{"formula": "monoclinic HfZrSe3Te", "sg": "#12", "case": "two-dimensional (2D) nanosheet, 2-layer stack", "xc": "r2SCAN+D3(BJ)", "remark": "doubtful: the cells may differ in a second way, such as a distortion that only some of them made, so their differences needn't come from the stated change", "ionization potential [eV]": 5.47}
{"formula": "monoclinic SnGeSi2O8", "sg": "#3", "case": "neutral oxygen vacancy (site 1 of 4), 24-atom simulation cell, with respect to the elemental phases", "xc": "PBEsol", "formation energy [eV]": 4.54}
{"formula": "(1 1 0) tetragonal TiNb2Cu surface", "sg": "#99", "case": "6.9 Å thick layer", "xc": "BEEF-vdW", "work function [eV]": 4.51}
{"formula": "hexagonal Ti4AuC2Sb", "sg": "#187", "xc": "r²SCAN", "lattice constant a [Å]": 3.147, "lattice constant c [Å]": 13.40, "density [g/cm³]": 7.718, "mean distance to the nearest neighbour [Å]": 2.322, "shortest distance between two atoms [Å]": 2.139}
{"formula": "ZB InP", "expt.": "band gap = 1.35 eV (sphalerite, at Γ)", "xc": "HISS", "calculated widest gap near the Fermi level [eV]": 1.877, "calculated gap between filled and empty levels [eV]": 1.877}
{"formula": "orthorhombic Ti2Rh5Si", "sg": "#55", "xc": "PBEsol", "bulk modulus [GPa]": 251}
{"formula": "monoclinic Ba8Pd4TeS3", "sg": "#12", "xc": "PBEsol", "remark": "doubtful: the gap is so narrow that the bands may be inverted", "hole mass (harmonic mean over directions) [m_e]": 0.167}
{"formula": "(0 0 1) orthorhombic YIrSn surface", "sg": "#62", "case": "8.0 Å thick layer", "xc": "HSE12s", "remark": "doubtful: it includes the strain energy of another functional's geometry", "surface energy [J/m2]": 1.50}